orthorhombic MgHg2S3 (magnesium mercury sulfide) (Cmc2_1)
functional: SevenNet-0 (machine-learned potential)
Hill-averaged shear modulus GH: 14.01 GPa
Hill Young's modulus EH: 38.36 GPa
VRH Poisson's ratio: 0.369
longitudinal wave velocity of the polycrystalline aggregate: 3.475 km/s
vt (polycrystal): 1.581 km/s
Debye temperature ΘD from the average sound velocity: 179.7 K